Simulation summary

Compound; Symmetry; System; Method; Lowest zone-center optical phonon frequency (negative if imaginary) [1/cm]; ε∞ (isotropic average); Static refractive index n(0) averaged over directions
BeCdGeS3O; P1; +2% biaxial strain in the (010) plane, other dimensions held; r²SCAN; 80.37; 5.130; 2.265